[PBE0-D3(BJ)//ωB97X-D3(BJ)] gaseous MnBr, name: manganese monobromide (remark: the quintet is spin-contaminated, so the true gap may differ much): electronic energy of the quintet relative to the septet = 0.66 eV
[rev-vdW-DF2 on r²SCAN+rVV10 geometries] porous organosilicate glass (SiCOH) with two methyl groups to three Si (modelled as Si27C18O45H54), reaction Si-O + H2O → Si-OH + H-O of one molecule with one Si-O bond, at one 1.63 Å bond picked as typical, with the attacked Si bonded to 3 O and 1 C, and the leaving O to 2 Si at an angle of 134° to the bond (remark: the same calculation in r2SCAN+rVV10 missed its lab check on reaction energies; the glass is a bond-switching model): reaction energy (from the free gas and the empty glass, negative if favourable) = -0.12 eV